First-principles data

Task: estimate the PBEsol (partly with r2SCAN force constants) + T-matrix and Boltzmann transport result for Mn at the In position in bixbyite indium(III) oxide (C2-symmetric In site, charge +1, 3 unpaired electrons, free-carrier scattering excluded, 1×10²⁰ defects cm⁻³) (remark: the same calculation in r2SCAN missed its lab check on dopants that give free carriers; the defect's scattering is probably a little low; leaves out scattering by the defect's spin or reorientation).
Answer: κph at T = 200 K 19.4 W/(m K), κph at T = 400 K 8.70 W/(m K) and κph at T = 600 K 5.86 W/(m K)

Q: What does r2SCAN + T-matrix and Boltzmann transport give for Mn at the Si position in 3C-silicon carbide (charge state 0, 3 unpaired spins, defect concentration 1e20 cm⁻³) (remark: this method missed its lab check; leaves out scattering by the defect's spin or reorientation; rough, as its electronic state depends on the k-points; rough, as an atom is too loosely held to be harmonic; sensitive to a small gap between the defect's levels)?
A: The κph at T = 200 K is 76.1 W/(m K), the κph at T = 400 K is 73.3 W/(m K) and the κph at T = 600 K is 60.8 W/(m K).